{"compound": "Ge(001) with an overlayer of Al2O3", "system": "O atom (bonded to 2 Al at 1.80 to 1.96 Å and 1 Ge at 1.89 Å; 2.1 Å from the defect's centre; 1.8 Å into the amorphous Al2O3 from the interface) at a Ge dangling bond (backed by three Ge) with added F (charge 0; 0.4 Å into the amorphous Al2O3 from the interface) in a stack", "method": "r²SCAN ΔSCF on HSE06 geometries", "remark": "atoms' shifts narrowly missed their lab check; one small model of the interface; the defect has rebonded away from its first site", "ΔBE (O 1s, same atom, with defect minus without) [eV]": 0.15}
{"compound": "reaction Si2H6* → 2 SiH3* on Si-terminated C54-TiSi2(111) precovered with 15.4 F per nm²", "system": "1.36 nm² cell", "method": "harmonic transition-state theory on rev-vdW-DF2", "remark": "this method missed its lab check on clean surfaces' barriers; the layer has a lower arrangement that the search missed; the surface itself rearranges; counts from the reactant's rearranged layer; the top may be too high, as its layer is in a higher form than the reactant's; may include a further rebuilding of the surface; only an estimate, as no saddle converged", "log10 of the probability of reaction per impinging gas molecule at 300 °C, provided the layer does not block it": -26.2}
{"compound": "2D SnGeSeTe sheet with the SnS prototype structure, Ge and Se on the upper face and Sn and Te on the lower face", "system": "relaxed from a polar start", "method": "PBEsol with spin-orbit coupling", "remark": "not checked against measurements; another form is lower than the polar one", "E_VBM − E_vac,above at k = 0.78·ΓX [eV]": -4.391, "E_CBM(0.89 Γ→Y) − E_vac (top side) [eV]": -3.771}
{"compound": "aluminum nitride", "system": "complex of zinc substituting for aluminum and hafnium substituting for aluminum (Zn(Al)–Hf(Al)), charge -1, spin 1/2, about Cs symmetry, nucleus: Hf with 5 N at 2.04 to 2.90 Å, part of the defect and with the most spin", "method": "DD-PBE0 on HSE06 geometries", "Voronoi spin population of the atom [electrons]": 0.324}
{"compound": "zinc selenide", "system": "boron substituting for selenium (B(Se)), charge -1, 2 unpaired electrons, no free-carrier scattering, 1e20 defects/cm³", "method": "r²SCAN + T-matrix and Boltzmann transport", "remark": "this method missed its lab check on dopants that give free carriers; the defect's scattering is probably a little low; leaves out scattering by the defect's spin or reorientation", "phonon thermal conductivity degradation (T = 300 K) [%]": 22, "1/κ_defective − 1/κ_pristine at 300 K [m K/kW]": 16}
{"compound": "unmodified silver (111)", "system": "ordered monolayer of the carboxylic acid C13H23F3O2 (R-COOH → RCOO* + ½ H2, R = 12,12,12-trifluorododecyl), 3.97 molecules per nm², 2 per cell", "method": "rev-vdW-DF2", "remark": "this kind of calculation missed its lab check", "d_SAM (top uncoated-surface atom to top adsorbate atom, excl. H) [Å]": 14.8}
{"compound": "α-aluminum oxide", "system": "complex of an oxygen vacancy defect and calcium substituting for aluminum (v(O)–Ca(Al)), charge 0, spin 1/2, about C1 symmetry, nucleus: O with 4 Al at 1.87 to 2.04 Å, 1.95 Å from the atom with the most spin", "method": "HSE", "isotropic hyperfine interaction with the oxygen-17 nucleus [MHz]": -20.9, "axial component of the ¹⁷O hyperfine tensor, (A∥ − A_iso)/2 [MHz]": -4.39, "¹⁷O C_Q [MHz]": 1.54, "nuclear quadrupole coupling asymmetry η": 0.52, "Voronoi spin population of the atom [electrons]": 0.032, "local s-channel spin population (PAW-sphere projection) [electrons]": 0.002}
{"compound": "a-InGaZnO (In:Ga:Zn = 4:1:1)", "system": "In atom (neighbours O at 2.04, 2.09, 2.11, 2.21 and 2.38 Å; nearest metal Zn at 3.13 Å; 2.57 Å from the defect) at interstitial H (charge +1; as a hydroxyl; nearest metals In at 2.6 Å, In at 2.7 Å, In at 2.7 Å, In at 3.0 Å and In at 3.1 Å)", "method": "r²SCAN ΔSCF", "remark": "not checked against measurements; a learned potential made the glass; without the cell's charged background, about 0.2 eV higher per unit of positive charge", "indium 3d core-level binding energy minus its mean value in the film without defects [eV]": 0.35}